Computed values

Q: What does DFT-PBEsol give for the band of the symmetric C-H stretch of CH3 bonded to Si (3 modes per cell) at the reacting site after the step SiMe3(NMe2) → SiMe3* + NMe2* on bare Si(100), with buckled dimers (p(2×2)) (1.2 nm² cell) (remark: the product may have lower forms)?
A: The harmonic freq. (intensity-weighted avg.) is 2930 cm-1.

Q: What does DFT-PBEsol give for the band of the antisymmetric deformation of SiH3 bonded to O (2 modes per cell) at the reacting site before the step O-H* + O-SiH3* → (O)2SiH2* + H2 (earlier: SiH3(NiPr2) binds at O-H and loses NiPr2 as HNiPr2) on amorphous SiO₂ with 4.1 OH/nm² (slab model with a cell area of 1.5 nm²) (remark: such values missed their lab check in r2SCAN+rVV10; one small patch, and a learned potential made the glass)?
A: The harmonic freq. (intensity-weighted avg.) is 908 cm-1.